Simulation summary

| Compound | Symmetry | Case | Method | Remark | Result |
|---|---|---|---|---|---|
| triclinic Al<sub>7</sub>ZnMgLi<sub>3</sub>Sb<sub>4</sub>Te<sub>8</sub> | No. 1 | - | HSE | - | calculated E<sub>gap</sub> with SO coupling 1.83 eV |
| triclinic Nb<sub>2</sub>Cu<sub>3</sub>O<sub>8</sub> | No. 2 | - | r²SCAN | - | V/N 11.5 A^3/atom |
| chalcostibite CuSbS<sub>2</sub> | No. 62 | - | r2SCAN+rVV10 | - | magnetization M 0.00 μB per atom |
| orthorhombic RaGe<sub>4</sub>O<sub>9</sub> | No. 33 | - | r²SCAN | - | V/N 14.2 A^3/atom |
| monoclinic Bi<sub>2</sub>Y<sub>4</sub>O<sub>11</sub> | No. 5 | - | HSE | - | calculated E<sub>g</sub> (direct) 2.26 eV; calculated E<sub>gap</sub> with SO coupling 2.30 eV |
| hexagonal Mo<sub>8</sub>Al<sub>3</sub>N<sub>16</sub> | No. 194 | - | r²SCAN | - | bulk modulus B<sub>0</sub> 307 GPa |
| tetragonal Al<sub>8</sub>Nb<sub>3</sub>Ti | No. 139 | - | r²SCAN | - | mass density 4.68 g/cm3; signed distance to the hull of all other phases (positive above) 34 meV atom⁻¹; E<sub>coh</sub> per atom 4.82 eV atom⁻¹; electronic DOS g(E<sub>F</sub>) 0.36 per eV per atom |
| triclinic BaCa<sub>2</sub>O<sub>6</sub> | No. 2 | - | r²SCAN | - | self-trapped hole (STH) binding energy 1.18 eV; depth of the hole polaron level 2.80 eV |
| monoclinic Hf<sub>7</sub>PdO<sub>16</sub> | No. 15 | (22-3) surface | r²SCAN | perhaps lowered by a distortion | surface formation energy 1.47 J/m^2 |
| orthorhombic AlZn<sub>3</sub>NaSe<sub>5</sub> | No. 19 | - | r2SCAN+rVV10 | - | mass density 4.72 g/cm3; signed distance to the hull of all other phases (positive above) 39 meV atom⁻¹; E<sub>coh</sub> per atom 3.29 eV atom⁻¹ |
| triclinic ReTe<sub>2</sub> | No. 2 | elements: metals | r2SCAN+rVV10 | - | lowest formation energy of an A<sub>B</sub> + B<sub>A</sub> antisite defect pair 5.17 eV |
| YCuTh2O5S | P4/nmm | - | r²SCAN | - | mass density 8.11 g/cm3; signed distance to the hull of all other phases (positive above) 30 meV atom⁻¹; E<sub>coh</sub> per atom 7.09 eV atom⁻¹ |
| W4(N2H)(N3)23 | P1 | - | r²SCAN | - | optical dielectric constant calculated with r2SCAN 3.36 |
| orthorhombic Sn<sub>2</sub>ZnCdN<sub>4</sub> | No. 31 | - | r2SCAN+rVV10 | - | E<sub>f</sub> -0.04 eV atom⁻¹ |
| monoclinic BiCa<sub>2</sub>Br | No. 15 | - | r²SCAN | - | G-modulus 15 GPa; Young's modulus 38 GPa |
| Be2SiC2 | P63cm | - | r²SCAN | - | V/N 8.4 A^3/atom |
| tetragonal Re<sub>2</sub>MoAs<sub>7</sub> | No. 139 | non-spin-polarized | r2SCAN+rVV10 | - | V/N 16.9 A^3/atom |
| orthorhombic Ni<sub>3</sub>Co<sub>7</sub> | No. 38 | - | r²SCAN | - | mass density 9.15 g/cm3; signed distance to the hull of all other phases (positive above) 22 meV atom⁻¹; E<sub>coh</sub> per atom 4.70 eV atom⁻¹; electronic DOS g(E<sub>F</sub>) 0.74 per eV per atom |
| Ti26Ta3Nb3N32 | R3m | - | r²SCAN | - | V/N 9.7 A^3/atom |
| tetragonal Pd<sub>4</sub>YBaGe<sub>2</sub>Si<sub>2</sub> | No. 123 | - | r²SCAN | - | mass density 7.28 g/cm3; signed distance to the hull of all other phases (positive above) 40 meV atom⁻¹; E<sub>coh</sub> per atom 4.77 eV atom⁻¹; electronic DOS g(E<sub>F</sub>) 0.46 per eV per atom |
| ZrInAl2 | P4/mmm | (101) surface | r²SCAN | - | workfunction 4.04 eV |
| tetragonal AlBe<sub>2</sub>CuSe<sub>4</sub> | No. 82 | - | HSE | - | V/N 19.3 A^3/atom |
| tetragonal Ba<sub>4</sub>CaGe<sub>2</sub>Bi | No. 140 | neutral Ca vacancy defect | r²SCAN | - | change in net spin moment caused by a single vacancy -1.48 μB |
| B7AsP6 | C2 | - | r²SCAN | - | bulk modulus B<sub>0</sub> 165 GPa |